Simulation summary

gaseous MnCl(CO)2⁻, quartet, anion of: dicarbonylchloromanganese
functional: B2GP-PLYP-D3(BJ)//ωB97X-D3(BJ)
remark: the doublet is spin-contaminated, so the true gap may differ much; a ground state's spin is unsure
electronic spin-state splitting E$_{doublet}$ − E$_{quartet}$: -0.03 eV

gaseous RhOBr⁻, quartet, anion of: bromooxorhodium
functional: PBE0-D3(BJ)//ωB97X-D3(BJ)
remark: the doublet is spin-contaminated, so the true gap may differ much
electronic spin-state splitting E$_{doublet}$ − E$_{quartet}$: 0.27 eV

gaseous WHCl3⁻, quartet, anion of: trichlorohydridotungsten
functional: B2GP-PLYP-D3(BJ)//ωB97X-D3(BJ)
remark: the doublet is spin-contaminated, so the true gap may differ much
electronic spin-state splitting E$_{doublet}$ − E$_{quartet}$: 0.40 eV

gaseous RhF2, name: rhodium difluoride
functional: B2GP-PLYP-D3(BJ)//ωB97X-D3(BJ)
remark: the doublet is spin-contaminated, so the true gap may differ much
electronic spin-state splitting E$_{doublet}$ − E$_{quartet}$: 0.49 eV